Simulation summary

Crystal; Symmetry; System; Method; Remark; Result
Cs2Zn2AsP; P-6m2; superlattice period 1 + 1; DFT-PBEsol; -; "hole mass (harmonic mean over directions) 0.128 m_e; shear modulus (Hill average) 24.02 GPa; Young's modulus (Hill average) 58.88 GPa; highest zone-centre vibration of the computed cell 280.9 cm⁻¹; Poisson's ratio (Hill average) 0.226; longitudinal speed of sound in a polycrystal 3.738 km/s"
Rb2Al2AsP; P2/c; superlattice period 2 + 2; MS1; -; hole mass (harmonic mean over directions) 0.523 m_e
CsKCAs2; C2/m; 2 + 2 superlattice; AM05; -; hole mass (harmonic mean over directions) 1.095 m_e
CsAlAsH; P3m1; -; DFT (LDA); -; "hole mass (harmonic mean over directions) 0.913 m_e; shear modulus (Hill average) 23.25 GPa; Young's modulus (Hill average) 58.22 GPa; elastic constant C11 87.85 GPa; elastic constant C12 26.30 GPa; elastic constant C13 22.57 GPa"
delafossite AgInO2; R-3m; -; r2SCAN+D4; doubtful; hole mass (harmonic mean over directions) 1.289 m_e
SrLaCuSTe2; Cmcm; -; DFT-r2SCAN; -; hole mass (harmonic mean over directions) 0.647 m_e
Rb2TeSeS4; P1; -; DFT-HSE06; doubtful; hole mass (harmonic mean over directions) 1.659 m_e
Rh2BiSbS2; P21; 2 + 2 superlattice; vdW-DF2; -; hole mass (harmonic mean over directions) 0.384 m_e
magnesium gallium selenide (MgGa2Se4); P-42m; -; DFT-r2SCAN; doubtful; hole mass (harmonic mean over directions) 0.839 m_e
MgAsP; I2_12_12_1; superlattice period 1 + 1; DFT-r2SCAN; -; "hole mass (harmonic mean over directions) 0.341 m_e; shear modulus (Hill average) 23.00 GPa; Young's modulus (Hill average) 59.02 GPa; Poisson's ratio (Hill average) 0.283; longitudinal speed of sound in a polycrystal 4.895 km/s; transverse speed of sound in a polycrystal 2.693 km/s"
Cs2BiSbS4; R3m; superlattice period 1 + 1; MN15-L; -; hole mass (harmonic mean over directions) 1.709 m_e
CsRbMgCdSb2; Pm; superlattice period 2 + 2; DFT-r2SCAN; -; "hole mass (harmonic mean over directions) 0.442 m_e; shear modulus (Hill average) 11.28 GPa; Young's modulus (Hill average) 28.40 GPa; Poisson's ratio (Hill average) 0.259; longitudinal speed of sound in a polycrystal 2.737 km/s; transverse speed of sound in a polycrystal 1.561 km/s"
K2AlInSb2; Cm; 1 + 1 superlattice; SG4; doubtful: the gap is so narrow that the bands may be inverted; hole mass (harmonic mean over directions) 0.442 m_e
BaMgSbH; P4/nmm; -; GLLB-SC; -; hole mass (harmonic mean over directions) 0.529 m_e
Cd2SiGeN4; I-4; superlattice period 3 + 3; DFT (LDA); -; hole mass (harmonic mean over directions) 1.013 m_e
ReGaSi; P4/nmm; -; r2SCAN-L; doubtful; hole mass (harmonic mean over directions) 0.214 m_e